[r²SCAN with HSE06 band edges] Y(SeO3)F (P2_1/m, monoclinic), N at the O position (NO), site 2e at 0.08 0.25 0.48, in the growth that favours it most: defect formation energy E^f for a mid-gap Fermi level = 3.81 eV
[r²SCAN with HSE06 band edges] Ba2CaC6O6N6 (R-3, rhombohedral), K at the Ba position (KBa), in equilibrium with the phases into which the crystal would decompose (remark: further charges may be stable): defect formation energy E^f for a mid-gap Fermi level = 0.84 eV
[r²SCAN with HSE06 band edges] Ca4GeP4 (P4_2/nmc, tetragonal), native P interstitial (P_i), in the growth that favours it most: defect formation energy E^f for a mid-gap Fermi level = 1.71 eV
[r²SCAN+rVV10 with HSE06 band edges] GeSiS3 (P21/c), Ge on Si's site, in the growth that favours it most: defect formation energy E^f for a mid-gap Fermi level = 0.03 eV
[r²SCAN with HSE06 band edges] Zn4SeS3 (R3m), Al on Zn's site, site 3a at 0 0 0, in the growth that favours it most: defect formation energy E^f for a mid-gap Fermi level = -0.13 eV
[r²SCAN with HSE06 band edges] Ti2SnO6 (P-31m), O vacancy, in the growth that favours it most (remark: further charges may be stable): defect formation energy E^f for a mid-gap Fermi level = -0.34 eV
[r²SCAN with HSE06 band edges] MgGeN2 (Cm, monoclinic), C at the N position (CN), site 2a at 0.2 0 0.09, in equilibrium with the phases into which the crystal would decompose: defect formation energy E^f for a mid-gap Fermi level = 3.00 eV
[r²SCAN with HSE06 band edges] InGa3O6 (Cm), N on O's site, site 2a at 0.31 0 0.41, in the growth that favours it most (remark: The perfect crystal gains by a distortion that a defect or a carrier set off in another calculation, so it is probably unstable at 0 K, and these numbers are for the undistorted form): defect formation energy E^f for a mid-gap Fermi level = 2.23 eV
[r²SCAN with HSE06 band edges] Ag2Al2Se3S (C2, monoclinic), N at the Se position (NSe), site 4c at 0.25 0.73 0.72, in the growth that favours it most (remark: further charges may be stable): defect formation energy E^f for a mid-gap Fermi level = 2.13 eV
[r²SCAN with HSE06 band edges] ordered In0.5Ga0.5N (Pmc2_1, orthorhombic), native N interstitial (N_i), in equilibrium with the phases into which the crystal would decompose: defect formation energy E^f for a mid-gap Fermi level = 2.79 eV
[r²SCAN with HSE06 band edges] dzharkenite (FeSe2), Fe-site vacancy (VFe), in the growth that favours it most (remark: further charges may be stable): defect formation energy E^f for a mid-gap Fermi level = -0.28 eV
[r²SCAN+rVV10 with HSE06 band edges] Tb7RhI12 (R-3, rhombohedral), interstitial H atom (H_i), in the growth that favours it most (remark: further charges may be stable): defect formation energy E^f for a mid-gap Fermi level = 0.52 eV